First-principles data

* amorphous SiO2 with 4.1 OH per nm², reaction O-H* + B2H6 → O-BH2* + BH3* + H2 (with further changes of bonds), 1.45 nm² cell, gas at 10 Pa: transition-state theory on optB88-vdW//r²SCAN+rVV10 (remark: r2SCAN+rVV10 missed its lab check on sticking probabilities; one patch of a glass that a learned potential made; other bonds change too; the slab has a lower form) log10 of the net rate per site in s⁻¹ at 150 °C, ignoring competing reactions -5.2, log10 of the net rate per site in s⁻¹ at 250 °C, ignoring competing reactions -4.1, log10 of the net rate per site in s⁻¹ at 350 °C, ignoring competing reactions -3.2, log10 of the net rate per site in s⁻¹ at 450 °C, ignoring competing reactions -2.6
* an isolated pair of neutral I and Re atoms, lowest electronic state found, head-on collision, by centre-of-mass energy: scalar-relativistic MP2 (remark: not checked against measurements; lacks spin-orbit coupling, which matters here) classical turning point at 1 eV 2.062 Å, classical turning point at 3 eV 1.967 Å, classical turning point at 10 eV 1.790 Å, classical turning point at 30 eV 1.565 Å, classical turning point at 100 eV 1.279 Å
* hydroxylated w-ZnO(0001) with 5.6 bridging OH nm⁻², tetrakis(dimethylamido)hafnium adsorbed, surface cell area 1.08 nm², p = 10 Pa: transition-state theory on HSE06-D3(BJ)//r²SCAN+rVV10 (remark: not checked against measurements; includes a rearrangement of the surface; the polar slab has an unscreened field) log10 of the fractional coverage of physisorbed or chemisorbed intact molecules in equilibrium with the gas at 250 °C, not counting reactions 0.0
* amorphous InGaZnO4 with 6.9 OH per nm², Al atom (in C2H6Al; bonded to 2 C, and to 2 O of the surface) of reacted AlMe3 (split into C2H6Al (on O) and CH3 (on Ga)), coverage 0.86 per nm²: r²SCAN ΔSCF on r²SCAN+rVV10 geometries (remark: its lab check passed, but had no case like this; one small patch, and a learned potential made the glass; the surface is metastable, as it has a lower form; its calibration, in a metal, may not carry over; other products may be lower) EB(Al 2p3/2) (adsorbate-free surface E_vac = 0, calibrated to one experimental line) 77.83 eV
* adsorbed NH2 on tetragonal MoSi2(112) (Si termination, Si precoverage 16.9 nm⁻²), 1.24 nm² surface supercell: rev-vdW-DF2 (remark: the surface itself rearranges; the layer rearranges into a lower form than its reference; the layer has a lower arrangement that the search missed) net charge of the adsorbed species by Bader analysis -0.75 e, adsorbate-induced work function change -0.58 eV, ω_max of the adsorbate (harmonic) 3542 cm-1
* polar Pca2₁ phase of Hf0.5Zr0.5O2 with 6.25 cat.% Ba and compensating vacancies on 3.12% of O sites, zero external stress, single Hf15Zr15Ba2O62 SQS cell, concerted ferroelectric switching by O migration across the cation layers via Pbcm: r²SCAN+rVV10 mean anion displacement relative to the cations 0.646 Å, effective charge of an anion over its travel -2.04 e
* a Ga dangling bond (backed by three As) near the interface of HfO2 on GaAs(110), 0.9 Å into the GaAs from interface 2, the lower (110) face of GaAs against HfO2: HSE (remark: one site in one model; this method failed its lab check on Si and SiC) optical (vertical) defect level for charge 0 → -1, referenced to the valence band edge of GaAs 1.74 eV, energy gained by relaxing the defect in charge state -1 from the geometry of charge state 0 0.61 eV, optical (vertical) defect level for charge -1 → 0, referenced to the valence band edge of GaAs 0.42 eV, energy gained by relaxing the defect in charge state 0 from the geometry of charge state -1 0.72 eV, ΔQ (0/-1) 5.7 amu^½ Å
* Lu7Te (Cmcm), r2SCAN structure, axes a < b < c: HSE06 + Boltzmann transport with a constant relaxation time (remark: the same calculation in r2SCAN missed its lab check on Hall coefficients for a constant mean free path; a lower, magnetic state may exist; so anisotropic that a polycrystal's value can lie far from the mean) normal Hall coefficient at 295 K (low field along a, negative for n-type conduction) -15.5 ×10⁻¹⁰ m³/C, weak-field ordinary Hall coefficient at 295 K with the magnetic field along the b axis -0.082 ×10⁻¹⁰ m³/C, low-field ordinary RH (295 K, H ∥ c) -5.48 ×10⁻¹⁰ m³/C, ordinary RH at 295 K (low-field limit, directional average, negative if electron-like) -7.01 ×10⁻¹⁰ m³/C